First-principles data

At the PBE0-D3(BJ)//ωB97X-D3(BJ) level, the gas-phase ligand-exchange reaction MoO(CH3)3Cl + Al(CH3)3 → MoO(CH3)4 + Al(CH3)2Cl (remark: not checked against measurements) shows a reaction enthalpy at 298 K of 4.2 kJ/mol. At the r²SCAN molecular dynamics level, the recoil ejection of SiF from the surface of initially bare β-Si3N4(10-10), then modified (added HF: 0.8 per nm²) (kick along the outward normal to the group SiF as a whole, which has 3 Si-N bonds to the surface and whose Si lies 1.58 Å below the highest atom, 1.32 nm² cell at 0 K, one trajectory after a recoil of 15.37 eV) shows a gain in potential energy (at 96.31 fs) of 12.04 eV. At the HSE06-D3(BJ)//r²SCAN+rVV10 level, the etch step (*Ge)2(*SiH)Ge• + ClF3(g) → (*Ge)2(*SiH)GeF + ClF2(g) (the dangling bond taking F from ClF3) on Si0.5Ge0.5(100)-(2×1), with one H on each dimer atom (1.22 nm² cell) (remark: not checked against measurements; a structure isn't fully relaxed; one random arrangement of the alloy; other bonds change too) shows a reaction energy (from the separated reactants to the separated products) of -2.72 eV and a desorption energy of the gaseous product of 2.50 eV. According to r²SCAN+rVV10, wurtzite AlN with Zn on 25% of the cation sites and Sn on 25% of the cation sites (stress-free, one quasi-random Al24Zn12Sn12N48 cell, lowest unconstrained path found for polarization reversal in 48 formula units) has a volume per cation site (at the transition state) of 24.08 Å³, a c/a ratio (at the transition state) of 1.620 and a theoretical band gap (at the transition state) of 0.67 eV. According to HSE, H interstitial near the nitrided SiO2–4H-SiC(11-20) interface (d = 1.4 Å from interface 1 into a-SiO2, bonding: 1 N (q = +1), 1 Si (q = -1)) (remark: one site in one model; shallow levels aren't counted; its depth differs with its charge) has a stable charge with the Fermi level at the VBM of 4H-SiC of 1 e and a stable charge with the Fermi level at the CBM of 4H-SiC of -1 e. At the G0W0@ωB97X-D3(BJ)//ωB97X-D3(BJ) level, gaseous Hf(MeCp)2 (name: bis(methylcyclopentadienyl)hafnium) (remark: not checked against measurements; a ground state's spin is unsure) shows a binding energy of occupied level 13 (counted from the highest, with levels of like energy grouped) of 14.5 eV, a binding energy of occupied level 14 (counted from the highest, with levels of like energy grouped) of 14.5 eV, a binding energy of occupied level 15 (counted from the highest, with levels of like energy grouped) of 16.6 eV, a binding energy of occupied level 16 (counted from the highest, with levels of like energy grouped) of 17.5 eV, a binding energy of occupied level 17 (counted from the highest, with levels of like energy grouped) of 17.9 eV and a binding energy of occupied level 18 (counted from the highest, with levels of like energy grouped) of 21.2 eV. According to HSE, a B vacancy next to C on the B site (V_B–C_B) in BN in F-43m, No. 216 (charge 0, spin 1, about Cs symmetry, nucleus: B with 4 N at 1.51 to 1.58 Å, 3.04 Å from the atom with the most spin, mean of 2 alike) (remark: in a test radical the isotropic part was over 25% off the all-electron value) has a principal ¹¹B hyperfine value (smallest in size) of -6.13 MHz, a principal ¹¹B hyperfine value (middle in size) of -9.17 MHz, a principal ¹¹B hyperfine value (largest in size) of -9.91 MHz and a core-polarization part of the isotropic ¹¹B hyperfine coupling of 0.91 MHz. According to HSE, the B_Si–H complex near the Si(001)/SiO2 interface (distance from interface 1 into the Si: 0.6 Å) (remark: one site in one model) has a net spin moment (charge state 0) of 0.00 μB.